DFT results

1. ZrTaGa4Al6 (I-42m): PBEsol (remark: doubtful) TaGa2Al3–ZrGa2Al3 mixing energy (P-4m2 endmembers as reference) 4.379 meV atom⁻¹